{"compound": "Ta at the Σ3 (111)[1-10] symmetric tilt grain boundary (coherent twin) in fcc Ir", "system": "substituting for Ir, 1.3 solute atoms per nm²", "method": "PBEsol with spin–orbit coupling + Landauer transport", "remark": "the same calculation in r2SCAN missed its lab check on pure metals' clean boundaries; may not be converged", "segregation-induced change in GB specific resistance [fΩ m²]": 0.081, "Sharvin-corrected specific resistance [fΩ m²]": 0.218, "mean electron reflectivity [%]": 28.4, "Landauer–Büttiker conductance per unit area [×10¹⁵ S/m²]": 1.299}
{"compound": "Si-doped Σ13 (431)[-111] symmetric tilt grain boundary of bcc W", "system": "substituting for W, 0.98 solute atoms per nm²", "method": "LAK + Landauer transport", "remark": "the same calculation in r2SCAN missed its lab check on pure metals' clean boundaries; the functionals differ widely on the added resistance; may not be converged", "segregation-induced change in GB specific resistance [fΩ m²]": -0.070, "Sharvin-corrected specific resistance [fΩ m²]": 1.82, "mean electron reflectivity [%]": 56.7, "Landauer–Büttiker conductance per unit area [×10¹⁵ S/m²]": 0.3111}